First-principles data

Calculations on the reaction O-H* + RuO4 → O-RuO3(OH)* at a full inhibitor layer of butyl(dimethylamino)dimethylsilane (bound by SiMe2(nBu)(NMe2) + H* → SiC6H15* + C2H7N; 2.1 per nm²) on a-SiO2 slab with 4.1 surface OH per nm² (slab cell with a surface area of 1.45 nm²) with rev-vdW-DF2//r2SCAN+rVV10 (remark: not checked against measurements; one patch of a glass that a learned potential made; the slab has a lower form) yield a transition-state energy (relative to the separated reactants) of 1.04 eV, an activation barrier (from the adsorbed state) of 1.54 eV, a shift of the transition-state energy by the inhibitor (inhibited less uninhibited surface, each at its best site) of 0.33 eV and a reaction energy (from the separated reactants to the adsorbed products) of 0.88 eV. With rev-vdW-DF2, we obtain for an adatom of Co on free-standing monolayer 2H-MoSe2 (remark: not checked against measurements) a formation energy when neutral (from hcp Co) of 2.84 eV. With PBEsol on rescaled r2SCAN geometries, we obtain for a free-standing 1.17 nm diameter [100] nanowire of IrAl (Pm-3m) (24 atoms per repeat, as Al12Ir12) (remark: not checked against measurements) an excess energy over the bulk crystal (0 K) of 0.745 eV/atom and an excess energy per nominal surface area (0 K) of 2.61 J/m². Calculations on an In atom (neighbours O at 2.09, 2.18, 2.20 and 2.42 Å; nearest metal Ga at 3.09 Å; 2.07 Å from the defect) with the most spin in its sphere at an O vacancy (charge +1; the missing O was bonded to 1 In and 2 Ga; nearest metals In at 2.1 Å, Ga at 2.3 Å, Ga at 2.4 Å, In at 3.1 Å and Ga at 3.5 Å) in amorphous In-Ga-O with In:Ga = 1:2 with HSE06 on r2SCAN geometries (remark: a learned potential made the glass; this form is never the stable one in HSE06) yield a net s spin on the atom (in its PAW sphere) of 0.228 electrons, a net p spin on the atom (in its PAW sphere) of 0.084 electrons and a net d spin on the atom (in its PAW sphere) of 0.001 electrons. Calculations on cyclo[CCHCHCH(O)CHCH] adsorbed on Mo(110) with RPBE//rev-vdW-DF2 (remark: the same calculation in rev-vdW-DF2 missed its lab check) yield a formation energy (against H2O(g), CH4(g) and H2(g)) of 7.30 eV. With RPBE//rev-vdW-DF2, we obtain for the reaction (CH3)3CNH2(g) → 5/4 C(s) + 1/2 N2(g) + 11/4 CH4(g) (remark: not checked against measurements) an electronic reaction energy of -0.92 eV, a reaction free energy with each gas at 1 bar (200 °C) of -2.58 eV, a reaction free energy with each gas at 1 bar (300 °C) of -2.88 eV and a reaction free energy with each gas at 1 bar (400 °C) of -3.17 eV. With r2SCAN-D4//ωB97X-D3(BJ), we obtain for the gas-phase formation of InHF2 and BH2F from InF3 and BH3 via ligand exchange (remark: not checked against measurements) a reaction enthalpy at 298 K of -134.4 kJ/mol. Calculations on La–Sc co-doped polar o-phase HfO2 (Pca2_1) with La on 3.12% and Sc on 3.12% of cation sites, compensated by vacancies on 1.56% of O sites (zero pressure, single Hf30LaScO63 SQS realization, uniform (no nucleation or domain walls) switching via Pbcm with through-plane O displacement past the cations) with r2SCAN meta-GGA (remark: the same calculation in r2SCAN+rVV10 missed its lab check; real films switch at far lower fields) yield an intrinsic coercive field from the path's steepest slope (forward) of 18.6 MV/cm and an intrinsic coercive field from the path's steepest slope (backward) of 18.3 MV/cm. Calculations on an isolated pair of neutral He and Nb atoms (lowest electronic state found, head-on collision, by centre-of-mass energy) with scalar-relativistic Hartree-Fock (remark: not checked against measurements) yield a distance of closest approach (at 1 eV) of 1.686 Å, a distance of closest approach (at 3 eV) of 1.443 Å, a distance of closest approach (at 10 eV) of 1.176 Å, a distance of closest approach (at 30 eV) of 0.916 Å, a distance of closest approach (at 100 eV) of 0.643 Å and a distance of closest approach (at 300 eV) of 0.4433 Å. With HSE06 hybrid DFT, we obtain for Ta on Zr's site in ZrO2 (P42/nmc) (remark: this charge state isn't settled) a distance from the Ta atom to its nearest neighbour, O (charge +1) of 1.93 Å, a displacement of the Ta atom from the lattice site (charge +1) of 0.01 Å, a distance from the Ta atom to its nearest neighbour, O (charge 0) of 2.01 Å, a displacement of the Ta atom from the lattice site (charge 0) of 0.01 Å, a distance from the Ta atom to its nearest neighbour, O (charge -2) of 2.06 Å and a displacement of the Ta atom from the lattice site (charge -2) of 0.32 Å. With scalar-relativistic r2SCAN, we obtain for an isolated pair of neutral Sc and Bi atoms (lowest electronic state found, spin-unrestricted) a net number of unpaired spins (2.4 Å apart) of 0.00. Calculations on an O atom (bonded to 1 In, 1 Ga and 1 Zn; 2.78 Å from the defect) at interstitial H (charge -1; as a hydroxyl; nearest metals Zn at 2.4 Å, Ga at 2.5 Å, In at 2.6 Å, In at 2.7 Å and In at 2.8 Å) in amorphous In-Ga-Zn oxide (In:Ga:Zn = 5:1:3) with r2SCAN meta-GGA (remark: such values missed their lab check; a learned potential made the glass; metals trap two of the electrons, and in HSE06 such forms are almost never as stable as charge +1) yield a quadrupole coupling C_Q of ¹⁷O of 4.56 MHz and a field-gradient asymmetry η of 0.68. Calculations on the decomposition of surface-bound CO2 to surface-bound CO and oxygen adatom on Ru(0001) with rev-vdW-DF2 yield a O-C distance in the transition state (breaking bond) of 1.69 Å, a magnitude of the transition state's imaginary frequency (rigid slab) of 429 cm-1, a net Bader charge on the adsorbate in the transition state of -0.86 e and a zero-point correction to the forward barrier of -0.04 eV. With r2SCAN meta-GGA, we obtain for nitrogen substituting for oxygen in amorphous InGaZnO4 with a low density of 5.24 g/cm³ (O site originally coordinated by two Ga at 1.82 and 1.89 Å and one Zn at 2.03 Å) (remark: a learned potential made the glass; not checked against measurements, and a related check on crystals missed; one site in one model) a transition level above valence band (+1/-1) of 0.31 eV. With ωB97X-D3(BJ), we obtain for the transition state of the gas-phase ligand exchange Ru(EtCp)2 + Al(CH3)3 → Ru(EtCp)(CH3) + Al(EtCp)(CH3)2 (singlet channel, step 1 out of 2) a magnitude of the imaginary frequency of 147 cm-1 and a total Hirshfeld charge on the first reactant's atoms of 0.27 e. With HSE06 on r2SCAN+rVV10 geometries, we obtain for a 180° domain wall of (010) orientation in Hf0.5Zr0.5O2 in its polar orthorhombic Pca2_1 structure (with the tetragonal pattern reversed and the polar layers in register, which is locally Pbca, cations ordered in planes that alternate along c) (remark: not checked against measurements) a calculated band gap (of a single domain, on the supercell's k-mesh) of 5.62 eV, a calculated band gap (with the walls, on the supercell's k-mesh) of 5.58 eV, a valence band edge relative to a single domain's of -0.01 eV and a conduction band edge relative to a single domain's of -0.06 eV.